Computed values

| formula | system | theory | remark | result |
|---|---|---|---|---|
| amorphous In-Ga-Zn-O (In:Ga:Zn = 2:1:1) | In atom (with a share of the trapped electrons; neighbours O at 2.09, 2.10, 2.21, 2.32 and 2.49 Å; nearest metal In at 2.89 Å; 4.07 Å from the defect) at interstitial H (charge -1; as a hydroxyl; nearest metals Zn at 2.6 Å, In at 2.7 Å, In at 3.0 Å, In at 3.1 Å and In at 3.1 Å) | DFT-r2SCAN | not checked against measurements; a learned potential made the glass; metals trap two of the electrons, and in HSE06 such forms are almost never as stable as charge +1; includes a lasting rearrangement of the glass; without the cell's charged background, about 0.2 eV higher per unit of positive charge; with the core hole its sign may differ | initial-state In 1s binding-energy shift (relative to its element's mean in the defect-free film) 0.02 eV; initial-state In 1s binding-energy shift (relative to the same atom without the defect) 0.07 eV |
| pristine (111) facet of Au | ordered monolayer of the alkyne C8H6 (R-C≡CH → RCC* + ½ H2, R = phenyl), 3.43 × 10¹⁴ molecules/cm², 1 per cell | optB88-vdW on rev-vdW-DF2 geometries | this kind of calculation missed its lab check; such changes were mostly too negative; noisy by about 0.05 eV; without the herringbone reconstruction | change in work function on coating -1.80 eV |